DFT results

Tl2In3Cl2Br3 in Cm, monoclinic by BEEF-vdW (remark: doubtful: the cell and its end members may not have kept one structure) => energy of mixing ΔE_mix (reference states: Tl5Cl2Br3 and In5Cl2Br3, both in space group C2/m) 0.604 meV per atom
Tl3In2Cl2Br3 in Cm, monoclinic by optB88-vdW (remark: doubtful: the cell and its end members may not have kept one structure) => energy of mixing ΔE_mix (reference states: Tl5Cl2Br3 and In5Cl2Br3, both in space group C2/m) -0.437 meV per atom